Calculations on W_3 on H-terminated Si(100)-(2×1), one H per dimer atom (lowest-energy configuration found, surface reaction allowed) with r²SCAN+rVV10 (remark: this method missed its lab check; an atom lies within the surface; includes the cost of raising sunken adatoms to the surface; it reacts with the surface, and a lower structure may well be missing) yield an energy gain per atom on clustering of isolated adatoms (positive if clustering is favourable) of 1.77 eV.
With r²SCAN+rVV10, we obtain for an adsorbed tungsten cluster of 5 atoms on clean TiN(100) (best structure from the search, no reaction with the substrate) (remark: this method missed its lab check; the program warned about an electronic state) an energy gain per atom on clustering of isolated adatoms (positive if clustering is favourable) of 2.56 eV, an energy required to detach a single atom from the cluster onto the bare surface as an isolated adatom of 3.09 eV, an E/atom above the bulk metal of 2.53 eV, a cohesive energy per atom of the adsorbed cluster, including its bonding to the surface, vs. free atoms (positive = bound) of 5.82 eV and a binding energy relative to separate adsorbed clusters of 3 and 2 atoms (positive if bound) of 4.66 eV.
With PBEsol, we obtain for Ni_3/ML-MoS2 (ML = monolayer) (best structure from the search, no reaction with the substrate) (remark: the same calculation in r2SCAN+rVV10 missed its lab check) an energy gain per atom on clustering of isolated adatoms (positive if clustering is favourable) of 0.10 eV, an energy required to detach a single atom from the cluster onto the bare surface as an isolated adatom of 0.23 eV, an E/atom above the bulk metal of 1.32 eV and a cohesive energy per atom of the adsorbed cluster, including its bonding to the surface, vs. free atoms (positive = bound) of 4.14 eV.